| Crystal | Symmetry | System | Theory | Result |
|---|---|---|---|---|
| hexagonal Mo2WSe2Te4 | P-6m2 | vanadium-on-W substitution, 1 in 4 | r2SCAN+rVV10 | calculated maximum bandgap in the neighbourhood of the Fermi energy 0.430 eV; calculated HOMO-LUMO energy gap ΔE_HL 0.000 eV |
| tetragonal GaCoRuV | P4mm | (110) face, 6.3 Å film | MVS | DOS near E_F (about ±0.2 eV) 0.723 states/eV per atom; spin polarization near E_F -34.01 %; maximum local spin moment 0.800 Bohr magnetons |